Within HSE06 hybrid DFT, an Al vacancy defect (Vac_Al) in alpha-aluminum oxide (charge +1, spin 1, about C1 symmetry, nucleus: Al with 6 O at 1.84 to 2.01 Å, 1.87 Å from the atom with the most spin, mean of 2 alike) (remark: the state is in doubt; the isotropic part lacks core polarization) is found to have a ²⁷Al isotropic hyperfine coupling constant of -9.84 MHz and an axial part b of the aluminum-27 hyperfine interaction (A∥ = A_iso + 2b) of 0.66 MHz. A N interstitial (Nᵢ) in wurtzite aluminum nitride (charge +2, spin 1/2, about C1 symmetry, nucleus: Al with 4 N at 1.86 to 1.90 Å, 4.46 Å from the atom with the most spin) was studied in r2SCAN on HSE06 geometries (remark: the isotropic part lacks core polarization), where its ²⁷Al isotropic hyperfine coupling constant equals 6.56 MHz and its axial part b of the aluminum-27 hyperfine interaction (A∥ = A_iso + 2b) equals 0.99 MHz.